DFT results

[DFT (r2SCAN)] Ta3W3B4 (space group Cm), N substituting for B (site 1 of 3), 1 in 12: substitution energy = 2.18 eV
[evGW0@r2SCAN] orthorhombic Cu2ZnSiS4, substitutional W impurity at the Si site (W_Si), 1 of 4 replaced: calculated widest gap near the Fermi level = 1.362 eV, calculated gap between filled and empty levels = 1.362 eV; vs measured: undoped Cu2ZnSiS4 (orthorhombic, wurtzite-derived, Pmn21): band gap = 2.94 eV